Calculated properties

cubic TiIrP (titanium iridium phosphide) (F-43m)
functional: PET-OMAD-S (machine-learned potential)
longitudinal sound velocity vl (polycrystalline): 5.243 km/s
polycrystalline transverse sound velocity: 2.453 km/s
Debye characteristic temperature from elastic data: 327.6 K

rhombohedral As1 Bi3 Te6 (R3m)
functional: r2SCAN+D3(BJ)
ΔHf: -0.18 eV/atom

NaAgGa2Te4 (I-4), -2.25% biaxial strain in the (001) plane
functional: HSEsol
remark: without LO-TO splitting
top zone-centre optical mode: 213 cm⁻¹

Ba5SeS3Te (Cm)
functional: WC
theoretical bandgap: 1.77 eV

orthorhombic KCuTe (potassium copper telluride) (Cmcm)
functional: PBEsol
lowest ω_opt(Γ) (< 0 if imaginary): 13.50 cm⁻¹
average high-frequency dielectric constant: 4.262
directionally averaged long-wavelength refractive index: 2.064

orthorhombic VIr
functional: HSEsol
lowest ω_opt(Γ) (< 0 if imaginary): 133.8 cm⁻¹

hexagonal Hf₂S (hafnium sulfide) (P6₃/mmc), -1.2% equibiaxial strain in (10-10)
functional: rSCAN
remark: doubtful
density of states within about 0.2 eV of the Fermi energy: 0.387 states/eV per atom

cubic Fr₂MoAgCl₆ (francium molybdenum silver chloride) (Fm-3m), constrained to the Fr₂MoAgBr₆ lattice
functional: r2SCANh
maximum local spin moment: 2.382 μB

monoclinic Ag1 Hg2 S2 Se2 Tl1 (Cm)
functional: PBEsol
compression modulus: 47 GPa

CuGaC4N4 (P-43m)
functional: PET-OMAD-S (machine-learned potential)
ΔHf: 0.36 eV/atom

ZnAl₂O₄ spinel, -0.75% uniaxial strain parallel to [111]
functional: r2SCAN
lattice parameter a: 8.068 Å
mass density: 4.638 g/cm3
mean NN distance: 1.913 Å
shortest Zn–neighbor distance in the first coordination shell: 1.939 Å
largest Zn–ligand distance in the first coordination shell: 1.945 Å
average lateral strain: 0.165 %
measured: unstrained ZnAl2O4 (spinel, Fd-3m): a = 8.086 Å (X-ray diffraction), density 4.58 g/cm³

Cu2CdSnSTe3 (Cm), at 2 GPa
functional: HISS+SOC
volume: 26.7 Å3/atom

orthorhombic intermetallic YPdZn (Cmcm)
functional: LDA
remark: doubtful: it includes the strain energy of another functional's geometry
ΔHf: -0.72 eV/atom

tetragonal intermetallic HfIn₂Sn (I-4m2)
functional: PET-OMat-S (machine-learned potential)
remark: without LO-TO splitting
top zone-centre optical mode: 137 cm⁻¹

monoclinic ZnCdP₄ (zinc cadmium phosphide) (Pc), shear strain of +4.5% between the [010] and [001] directions
functional: r2SCAN
E(ε) − E(0): 5.165 meV/atom
shear stress: 1.711 GPa

trigonal Al2 N1 P1 (P3m1), pressure: 3 GPa
functional: r2SCAN
lattice parameter a: 3.444 Å
unit-cell edge length c: 17.07 Å
mass density: 2.812 g/cm3
mean NN distance: 2.021 Å
shortest P–neighbor distance in the first coordination shell: 2.226 Å
largest P–ligand distance in the first coordination shell: 2.346 Å

tetragonal intermetallic Ca₅Ga (P4/mmm)
functional: AM05
volume: 35.1 Å3/atom

Mg3SeTe2 (I-4m2)
functional: PET-MAD-S 1.6+D3(BJ) (machine-learned potential)
ΔHf: -1.18 eV/atom

tetragonal intermetallic Nb₃Pd₂ (I4/mmm), +3% equibiaxial strain in (001)
functional: PBEsol
volume: 16.7 Å3/atom

Heusler ScCu₂In (Fm-3m), +2% equibiaxial strain in (001)
functional: r2SCAN+D3(BJ)-ATM+SOC
density of states within about 0.2 eV of the Fermi energy: 0.350 states/eV per atom
average electron speed at the Fermi level: 6.133 10⁵ m/s
E(ε) − E(0): 5.338 meV/atom
average in-plane stress (σxx + σyy)/2 (tensile > 0): 2.631 GPa

trigonal InAlSb₂ (indium aluminum antimonide) (P3m1), +3% equibiaxial strain in (11-20)
functional: r2SCAN
lattice parameter a: 4.570 Å
unit-cell edge length c: 7.624 Å
mass density: 4.753 g/cm3
mean NN distance: 2.760 Å
shortest Sb–neighbor distance in the first coordination shell: 2.738 Å
largest Sb–ligand distance in the first coordination shell: 2.906 Å

hexagonal C2 Ge1 Nb4 Si1 (P-6m2)
functional: r2SCAN
ρ(300 K): 21.5 μΩ cm

orthorhombic Eu₄AgAs (europium silver arsenide) (Cmmm)
functional: r2SCAN+SOC
maximum local spin moment: 6.652 μB
largest magnitude of the atomic orbital moment μL: 0.213 μB

rhombohedral B3 Ga5 Sb8 (R3m)
functional: r2SCAN
volume: 24.7 Å3/atom

Ga2O3 (Pbcn), -0.5% biaxial strain in the (010) plane
functional: DSH
theoretical bandgap: 5.55 eV
measured: Ga2O3 (phase not stated): band gap 4.8 eV (native surface oxide on Ga)

GeSi7 (P-4m2), -1.5% uniaxial strain along [001]
functional: PBEsol
volume: 20.2 Å3/atom

orthorhombic C1 Ge3 Si1 Sn3 (Amm2)
functional: mBEEF
remark: doubtful: it includes the strain energy of another functional's geometry
ΔH_mix relative to Si₄CGe₃ (Amm2) and Sn₄CGe₃ (Amm2): 39.30 meV/atom

BeZnS2 (Pmn21)
functional: SevenNet-l3i5 (machine-learned potential)
volume: 17.1 Å3/atom

tetragonal Ba1 Se2 Te1 (P4mm), -1% equibiaxial strain in (001)
functional: PET-OMAD-S (machine-learned potential)
volume: 29.7 Å3/atom

BaSi2 (P4332), +1.5% uniaxial strain along [001], other dimensions held
functional: HSE06
mean NN distance: 2.763 Å
shortest Ba–neighbor distance in the first coordination shell: 3.382 Å
largest Ba–ligand distance in the first coordination shell: 3.429 Å

cubic intermetallic Nb₃Ni (Pm-3n), constrained to the Nb₃Pt lattice
functional: LDA
net magnetic moment μ: 0.00 μB/atom

monoclinic I6 Lu1 Sb1 (C2), -1% equibiaxial strain in (001)
functional: RS-DDH
theoretical min. direct gap: 3.591 eV